- LaScPd₆ [P4/mmm, no. 123], neutral V_Sc center, 32-atom cell: HISS DOS within ~0.4 eV of EF 0.261 states/eV per atom
- Ag3In [C2/m], Cd substituting for In, 1 in 8: DFT-LDA DOS within ~0.4 eV of EF 0.306 states/eV per atom
- CaNi₈ [I4/mmm, no. 139], neutral Hᵢ center, 27-atom cell: DFT (PBEsol) DOS within ~0.4 eV of EF 1.501 states/eV per atom, spin polarization near EF -51.54 %, net spin magnetisation per cell 10.41 μB, maximum site-projected spin moment 0.541 μB
- Y2Sc3 [I4/mmm], W substituting for Sc (next to 8 Sc and 4 Y), 1 in 15: DFT (PBEsol) DOS within ~0.4 eV of EF 1.651 states/eV per atom
- TiAg2Al9 [P4/mmm], Mg substituting for Ag, 1 in 8: DFT (PBEsol) DOS within ~0.4 eV of EF 0.408 states/eV per atom
- WAs2 [C2/m]: DFT (PBEsol) DOS within ~0.4 eV of EF 0.397 states/eV per atom
- Ti3Ir2NiAl3 [P-62m], Si substituting for Al, 1 in 9: DFT (PBEsol) DOS within ~0.4 eV of EF 0.458 states/eV per atom
- Ir₃Ni [Pmmm, no. 47], neutral V_Ni center, 32-atom cell: DFT (PBEsol) DOS within ~0.4 eV of EF 1.127 states/eV per atom
- TiTaO4 [P2/c]: PBEsol+U DOS within ~0.4 eV of EF 0.226 states/eV per atom, spin polarization near EF 99.43 %, maximum site-projected spin moment 0.835 μB
- Y₆As₅Bi [C2/m, no. 12]: optB88-vdW DOS within ~0.4 eV of EF 0.138 states/eV per atom
- Ta₂W₅ [C2/m, no. 12]: r2SCAN meta-GGA DOS within ~0.4 eV of EF 0.408 states/eV per atom
- Co₂Pd₃Ni₃ [Cm, no. 8], Pt_Pd center (next to 2 Co, 5 Ni and 5 Pd), 1 in 9: DFT (PBEsol) DOS within ~0.4 eV of EF 1.260 states/eV per atom, spin polarization near EF -61.93 %, net spin magnetisation per cell 19.8 μB, maximum site-projected spin moment 1.883 μB